the reaction Cu(hfac)(cod)* → Cu(cod)* + hfac* on Cu(111), cod: 1,5-cyclooctadiene, hfac: hexafluoroacetylacetonate / r2SCAN+rVV10//rev-vdW-DF2 (remark: this method puts whole depositions too far uphill) / reaction energy (each species adsorbed separately) -0.34 eV
HCl(ads) → Cl(ads) + H(ads) on Mo(321) with 9.0 Cl atoms per nm² preadsorbed, A = 1.11 nm² / optB88-vdW//rev-vdW-DF2 (remark: not checked against measurements; the layer rearranges into a higher form than its reference, and a lower one may exist) / reaction energy (each species adsorbed separately) -1.17 eV
c-[C(CHC)CCHCHCH]* + O* → c-[C(CHC)CCCHCH]* + OH* on Rh(211) / r2SCAN+rVV10//rev-vdW-DF2 (remark: not checked against measurements; the slab's lower magnetic state isn't used) / reaction energy (each species adsorbed separately) -0.02 eV
the reaction CH3C(C)C(C)CHCHCC* → CH2C(C)C(C)CHCHCC* + H* on Ru(0001) / optB88-vdW//rev-vdW-DF2 (remark: not checked against measurements) / reaction energy (each species adsorbed separately) 0.00 eV
hydrogenated amorphous silicon carbonitride (SiCN:H) with 39% H (modelled as Si36N22C28H54), reaction Si-H + HBr → Si-Br + H2 of one molecule with one Si-H bond, lowest found in a search over such bonds / rev-vdW-DF2 on r2SCAN+rVV10 geometries (remark: the same calculation in r2SCAN+rVV10 missed its lab check on reaction energies; the glass is a bond-switching model) / reaction energy (from the free gas and the empty glass, with the by-product removed to the gas, negative if favourable) -1.17 eV
the reaction BC* → B* + C* on Al-terminated RuAl(100) / rev-vdW-DF2 (remark: not checked against measurements) / reaction energy (each species adsorbed separately) 1.43 eV
bare TiN(100), reaction BuCHCH2 → C6H11* + H* (by C-H scission, with the H going to the surface's N; BuCHCH2 = 1-hexene), 1.16 nm² cell / rev-vdW-DF2//r2SCAN+rVV10 (remark: not checked against measurements) / reaction energy (from the separated reactants to the adsorbed products) 0.27 eV
hydroxylated monoclinic HfO2(001), with 7.6 bridging OH per nm², reaction O-H* + Hf(NEtMe)4 → O-Hf(NEtMe)3* + HNEtMe (first ligand exchange), 1.06 nm² cell / r2SCAN+rVV10 (remark: not checked against measurements) / reaction energy (from the separated reactants to the separated products) -2.00 eV / reaction energy (from the separated reactants to the separated products, at the best site found) -2.85 eV / reaction energy (from the separated reactants to the adsorbed products, before desorption) -2.76 eV / desorption energy of the gaseous product 0.76 eV
reaction Mo((CH3)3CN)2(N(CH3)2)2* → Mo((CH3)3CN)(N(CH3)2)2* + (CH3)3CN* on Mo/N-terminated β-Mo2N(001) / optB88-vdW//rev-vdW-DF2 (remark: this method puts whole depositions too far uphill) / reaction energy (each species adsorbed separately) -0.04 eV
borophosphosilicate glass with three B and two P to 14 Si (modelled as Si28B6P4O75), reaction Si-O + HF → Si-F + H-O of one molecule with one Si-O bond, at one 1.61 Å bond picked as typical, with the attacked Si bonded to 4 O, and the leaving O to 2 Si at an angle of 150° to the bond / PBE0-D3(BJ) on r2SCAN+rVV10 geometries (remark: the same calculation in r2SCAN+rVV10 missed its lab check on reaction energies; the glass is a bond-switching model) / reaction energy (from the free gas and the empty glass, negative if favourable) 0.18 eV
β-Si3N4(0001) with 6.0 OH/nm² and 6.0 NH/nm², reaction O-H* + HfCp(NMe2)3 → O-Hf(NMe2)3* + CpH (HfCp(NMe2)3 = (cyclopentadienyl)tris(dimethylamido)hafnium), supercell area of 1.50 nm² / rev-vdW-DF2//r2SCAN+rVV10 (remark: not checked against measurements; the slab has a lower form) / reaction energy (from the separated reactants to the separated products) -0.68 eV
the reaction Pt(MeCp)(CH3)2* → Pt(CH3)2* + (MeCp)* on Pt(111) / r2SCAN+rVV10//rev-vdW-DF2 (remark: this method puts whole depositions too far uphill) / reaction energy (each species adsorbed separately) -0.40 eV
amorphous MgSiO3, reaction Si-O + H2O → Si-OH + H-O of one molecule with one Si-O bond, at one 1.62 Å bond picked as typical, with the attacked Si bonded to 4 O, and the leaving O to 2 Si at an angle of 122° to the bond / PBE0-D3(BJ) on r2SCAN+rVV10 geometries (remark: the same calculation in r2SCAN+rVV10 missed its lab check on reaction energies; a learned potential made the glass; other bonds change too; the search is unsure in glasses with a metal; the attacked bond doesn't fully break) / reaction energy (from the free gas and the empty glass, negative if favourable) 0.79 eV
*CH3CH2CH → *CH3CH2C + *H on the Al/Sc-terminated Al3Sc(111) facet / r2SCAN+rVV10//rev-vdW-DF2 (remark: not checked against measurements) / reaction energy (each species adsorbed separately) 0.64 eV
elementary step Ir(CH2CHCH2)3* + O* → Ir(CH2CHCH2)2(CH2CHCH)* + OH* on Ir(211) / optB88-vdW//rev-vdW-DF2 (remark: this method puts whole depositions too far uphill) / reaction energy (each species adsorbed separately) -0.49 eV
AlH(CH3)I(ads) → AlHI(ads) + CH3(ads) on Al-terminated theta-CuAl2(001) / optB88-vdW//rev-vdW-DF2 (remark: this method puts whole depositions too far uphill) / reaction energy (each species adsorbed separately) 0.26 eV
Ni(CH2CHCH2)2 dissociation into Ni(CH2CHCH2) and CH2CHCH2 on the Ni-terminated (100) surface of δ-Ni2Si (lattice axes b < a < c) / r2SCAN+rVV10//rev-vdW-DF2 (remark: this method puts whole depositions too far uphill) / reaction energy (each species adsorbed separately) -0.55 eV
amorphous Al2O3 with 7.2 OH/nm², reaction [C4H10N]* + MoO2Cl2 → Cl* + [C4H10N]MoO2Cl* at a full inhibitor layer of butylamine (bound by BuNH2 + OH* → C4H10N* + H2O; 3.6 per nm²), less one molecule per cell,, supercell area of 1.11 nm² / rev-vdW-DF2//r2SCAN+rVV10 (remark: not checked against measurements; one patch of a glass that a learned potential made; other bonds change too; the slab has a lower form) / reaction energy (from the separated reactants to the adsorbed products) -1.57 eV / reaction energy (from the separated reactants to the separated products) 0.27 eV
amorphous SiO2 with 4.1 OH per nm², reaction O-H* + (O)2SiHCl* → (O)3SiH* + HCl (later ligand exchange; following O-H* + SiHCl3 → O-SiHCl2* + HCl and then O-H* + O-SiHCl2* → (O)2SiHCl* + HCl; the grafted Si is bonded to two O of the surface), 1.45 nm² cell / RPBE//r2SCAN+rVV10 (remark: not checked against measurements; may be largely strain; one patch of a glass that a learned potential made) / reaction energy (to the separated products) 1.85 eV / reaction energy (to the adsorbed products, before desorption) 1.85 eV / desorption energy of the gaseous product 0.00 eV
reaction SiCH3* → CH3* + Si* on Si-terminated tetragonal WSi2(112) / rev-vdW-DF2 (remark: not checked against measurements) / reaction energy (each species adsorbed separately) -0.43 eV
dissociation of adsorbed CHCH2OH into adsorbed CCH2OH and H on Co(0001) / RPBE//rev-vdW-DF2 (remark: not checked against measurements) / reaction energy (each species adsorbed separately) -0.47 eV
Zr2Al2O7 glass, reaction Zr-O + H2O → Zr-OH + H-O of one molecule with one Zr-O bond, lowest-lying among such bonds considered / rev-vdW-DF2 on r2SCAN+rVV10 geometries (remark: the same calculation in r2SCAN+rVV10 missed its lab check on reaction energies; a learned potential made the glass; the search is unsure in glasses with a metal) / reaction energy (from the free gas and the empty glass, negative if favourable) -0.80 eV
reaction TaF2* + H* → TaF* + HF* on Si-terminated TaSi2(10-12) / optB88-vdW//rev-vdW-DF2 (remark: this method puts whole depositions too far uphill) / reaction energy (each species adsorbed separately) 1.27 eV
Al(111) at a terrace loading of 8.2 H/nm², etch step *AlH + *H → AlH2(g) (the Al is an adatom, and takes H from the terrace), cell area 1.10 nm² / RPBE//r2SCAN+rVV10 (remark: not checked against measurements) / reaction energy (to the adsorbed products, before desorption) -0.37 eV / reaction energy (to the adsorbed product in its lowest form found) -0.57 eV
Si(001)-(2×1) with SB steps lacking rebonded edge atoms and H passivation away from the reaction site, reaction SiH2(g) → SiH2* (addition to dangling bonds; the Si atom bridges the two sites) at two neighbouring atoms of a step's edge (bare Si and bare Si), surface supercell of 4.73 nm² / HSE06-D3(BJ)//r2SCAN+rVV10 (remark: not checked against measurements; a structure isn't fully relaxed) / reaction energy (from the separated reactants to the product) -4.07 eV
elementary step Zn(C2H5)F* + * → ZnF* + C2H5* on W(110) / r2SCAN+rVV10//rev-vdW-DF2 (remark: this method puts whole depositions too far uphill; an adsorbate has partly split) / reaction energy (each species adsorbed separately) -0.77 eV
elementary step *SiI3OH → *SiI2OH + *I on tetragonal-phase MoSi2(110) with mixed Mo/Si termination / optB88-vdW//rev-vdW-DF2 (remark: not checked against measurements) / reaction energy (each species adsorbed separately) -0.75 eV
reaction chain-C6* → 2 CCC* on Si-terminated C54-TiSi2(111), chain-C6: a chain of bare carbon atoms / r2SCAN+rVV10//rev-vdW-DF2 (remark: not checked against measurements; the surface itself rearranges) / reaction energy (each species adsorbed separately) 0.19 eV